Calculated properties

bond-breaking step that turns adsorbed CH2OH into adsorbed CHOH plus hydrogen adatom on Al/Sc-terminated Al3Sc(111) | r²SCAN+rVV10//rev-vdW-DF2 (remark: not checked against measurements) | ΔE_rxn (species adsorbed separately): -0.17 eV
CH3N(CH)CH2* → CH3NCH2* + CH* on Al-terminated RuAl(100) | RPBE//rev-vdW-DF2 (remark: not checked against measurements) | ΔE_rxn (species adsorbed separately): 0.16 eV
Al(CH3)BrCl* → AlBrCl* + CH3* on Al-terminated Al3Ti(110) | rev-vdW-DF2 (remark: this method puts whole depositions too far uphill) | ΔE_rxn (species adsorbed separately): 0.34 eV
clean (111) surface of copper, reaction C4H9S* + NH3 → BuSH + NH2* at a full inhibitor layer of butanethiol (bound by BuSH → C4H9S* + ½ H2; 6.1 per nm²), supercell area of 1.48 nm² | RPBE//r²SCAN+rVV10 (remark: r2SCAN+rVV10 missed its lab check on layers' densities and losses) | reaction energy before product desorption, relative to the separated reactants: 2.57 eV | ΔE_r for non-interacting reactants going to non-interacting products: 1.07 eV | E_des of the gaseous product: -1.50 eV
amorphous SiO2 with 4.1 OH per 100 Å² of surface, reaction O-H* + Ru(EtCp)2 → O-Ru(EtCp)* + EtCpH (Ru(EtCp)2 = bis(ethylcyclopentadienyl)ruthenium) at a full inhibitor layer of butyl(dimethylamino)dimethylsilane (bound by SiMe2(nBu)(NMe2) + H* → SiC6H15* + C2H7N; 2.1 per nm²), supercell area of 1.45 nm² | optB88-vdW//r²SCAN+rVV10 (remark: not checked against measurements; one patch of a glass that a learned potential made; the separated products may be too high; the slab has a lower form) | ΔE_r for non-interacting reactants going to non-interacting products: 2.00 eV
W(110) at a terrace loading of 5.3 Cl/nm², etch step *WO2 + *Cl → WO2Cl(g) (the W is an adatom, and takes Cl from the terrace), cell area 1.13 nm² | rev-vdW-DF2//r²SCAN+rVV10 (remark: not checked against measurements) | ΔE_r for forming the adsorbed products, before they desorb: 0.25 eV | E_rxn to the adsorbed product (lowest-energy configuration found): -0.10 eV
β-Si3N4(0001) with 6.0 × 10¹⁴ NH2/cm² and 6.0 × 10¹⁴ NH/cm², etch step (*N)2(*NH)SiBr + HF(g) + H2O(g) → (*N)2SiBrF···*NH2 + H2O(g) (HF adding across the Si-N back bond (to *NH), with H2O as the proton's relay), in-plane cell area of 1.50 nm² | RPBE//r²SCAN+rVV10 (remark: not checked against measurements; other bonds change too; the product isn't quite the equation's) | ΣE(isolated products) − ΣE(isolated reactants): -0.81 eV | E(adsorbed products) − E(separated reactants): -1.11 eV | desorption energy E_des of the volatile product: 0.30 eV
SiH2OC(CH3)(CHC(CH3)(O))(a) fragmentation to acac(a) + SiH2(a) on (111)-oriented CoSi2 with a terminating layer of Si, acac: acetylacetonate | r²SCAN+rVV10//rev-vdW-DF2 (remark: not checked against measurements) | ΔE_rxn (species adsorbed separately): 0.44 eV
clean (110) surface of molybdenum, reaction [C6H6N]* + MoOCl4 → Cl* + [C6H6N]MoOCl3* at a full inhibitor layer of aniline (bound by aniline → C6H6N* + ½ H2; 2.6 per nm²), supercell area of 1.54 nm² | r²SCAN+rVV10 (remark: not checked against measurements) | reaction energy before product desorption, relative to the separated reactants: -1.56 eV
loss of one B atom from adsorbed BNB to the Ru(10-15) surface, leaving BN* and B* | rev-vdW-DF2 (remark: not checked against measurements) | ΔE_rxn (species adsorbed separately): -0.20 eV
(2×1) Si(100) with one fluorine atom chemisorbed on each atom of the surface dimers, etch step (*Si)2(*SiF)SiF + HF(g) → (*Si)2SiF2 + *SiHF (HF breaking the Si-Si dimer bond; doped with P; P in place of a subsurface Si, two bonds from the site), in-plane cell area of 1.18 nm² | HSE06-D3(BJ)//r²SCAN+rVV10 (remark: not checked against measurements; a state is metallic, and so sensitive to the k-mesh; for very heavy doping, and the dopant's effect is uncertain by about 0.1 eV; its electronic state is in doubt) | E_rxn (product minus isolated reactants): -1.26 eV
*CH3CH2OH → *CH3CHOH + *H on Rh(111) predosed with chlorine to 6.0 atoms nm⁻², A = 1.01 nm² | RPBE//rev-vdW-DF2 (remark: not checked against measurements) | ΔE_rxn (species adsorbed separately): 0.70 eV
silicon-rich hydrogenated amorphous silicon nitride (SiN:H) with 13% H (modelled as Si52N56H16), reaction Si-N + NH3 → Si-NH2 + H-N of one molecule with one Si-N bond, at one 1.78 Å bond picked for a low transition state, with the attacked Si bonded to 3 N and 1 Si, and the leaving N to 3 Si at angles of 103° and 113° to the bond | r²SCAN+rVV10 (remark: this method missed its lab check on reaction energies; the glass is a bond-switching model) | energy change on reaction, starting from the free gas and the gas-free glass (negative when favoured): -0.29 eV
the reaction H2* → 2 H* on Ir(211) | optB88-vdW//rev-vdW-DF2 (remark: not checked against measurements) | ΔE_rxn (species adsorbed separately): -1.35 eV
the reaction CHNH* → CNH* + H* on Si-terminated tetragonal MoSi2(112) | optB88-vdW//rev-vdW-DF2 (remark: not checked against measurements) | ΔE_rxn (species adsorbed separately): -0.11 eV
Br atom transfer from adsorbed SiBrCl2 to the Si-terminated (112) surface of tetragonal WSi2, leaving SiCl2* | RPBE//rev-vdW-DF2 (remark: not checked against measurements) | ΔE_rxn (species adsorbed separately): -0.25 eV